Simulation summary

Compound, Symmetry, Case, Functional, Remark, Result
hexagonal SnCoZr, P-62m, -, GGA-PBEsol, "doubtful: the average over energy may be far from the value at the Fermi level itself, and can even change the other way", electronic DOS in a window of about ±0.2 eV centered on the Fermi energy 0.335 states/eV per atom
orthorhombic Al2PtCo3Ir2, Pmmm, +0.5% biaxial strain in the (001) plane, GGA-PBEsol, -, average volume per atom 12.7 A^3/atom
Pb4GaTaO8, Cmmm, at 6 GPa, mBJ, -, calculated minimum vertical band gap 2.641 eV
monoclinic AgYS2, C2/m, -, LAK, -, ΔH_f -1.63 eV/atom
Cu3Ag3In2, R-3m, -3% biaxial strain in the (10-10) plane, r²SCAN, -, mean in-plane stress σ_∥ (positive = tensile) -4.690 GPa
monoclinic Sn2Zn2P3Sb, C2, -, GGA-PBEsol, -, ΔH_f -0.11 eV/atom
rhombohedral ScY3O6, R3, "+1.6% uniaxial strain along [0001], other dimensions held", HSE, -, calculated minimum vertical band gap 6.406 eV; E_strained − E_unstrained 2.157 meV/atom; uniaxial stress σ (positive in tension) 3.149 GPa
Au4AgSn, Cmmm, -, HSE, "doubtful: the k-mesh, or the interpolation on it, may be too coarse", electronic DOS in a window of about ±0.2 eV centered on the Fermi energy 0.222 states/eV per atom
BaO2, I41/amd, -, GGA-PBEsol, doubtful, ⟨d_NN⟩ 2.388 Å; lattice parameter c 14.33 Å; d_min(Ba–any atom) 2.388 Å
trigonal ZnCuO2, P3m1, -, RPA@r2SCAN, -, ΔH_f -1.05 eV/atom
tetragonal BiMg5Ga2, I4/mmm, +0.8% biaxial strain in the (001) plane, r2SCAN+rVV10, -, electronic DOS in a window of about ±0.2 eV centered on the Fermi energy 0.373 states/eV per atom
monoclinic C22H18B2, P21/c, at 4 GPa, vdW-DF2, -, calculated minimum vertical band gap 2.058 eV